DFT results

| Crystal | Space group | Functional | Enthalpy of formation [eV/atom] | experiment |
|---|---|---|---|---|
| Ca₂Be₂TiN₄ | #11 | GGA-PBE | -1.14 | - |
| Th3P4-type U3As4 | I-43d | GGA-PBE | -0.77 | formation enthalpy = -720 kJ/mol (298 K) |
| Al₃BC | #194 | r²SCAN | -0.03 | - |
| LiMgMn₂S₄ | #74 | r²SCAN | -1.25 | - |
| SrCoGe₂O₆ | #162 | r2SCAN+U | -2.09 | - |
| LiSrSb | #62 | r2SCANh | -1.17 | - |
| Rb₄CoO₂I₂ | #71 | r2SCAN+rVV10 | -1.40 | - |
| LiBaAlSb₂ | #156 | r²SCAN | -0.78 | - |